Simulation summary

La2Cu2Au (C2/m) by r2SCAN → N(E_F) with SOC 0.75 per eV per atom
C14H24Cl2N4O10 (P-1, triclinic) by r²SCAN+rVV10 → second-order elastic constant C11 64.9 GPa, second-order elastic constant C12 16.7 GPa, second-order elastic constant C13 10.9 GPa, second-order elastic constant C22 22.9 GPa, second-order elastic constant C23 11.8 GPa, second-order elastic constant C33 34.4 GPa
RbYHgTe3 (Cmcm, orthorhombic) by HSE06 → computed energy band gap 1.67 eV
LiPbPaS4 (Imma) by r²SCAN+rVV10 → average Bader volume per Li atom 4.4 Å^3, average Bader volume per Pb atom 24.0 Å^3, average Bader volume per Pa atom 18.9 Å^3, average Bader volume per S atom 34.2 Å^3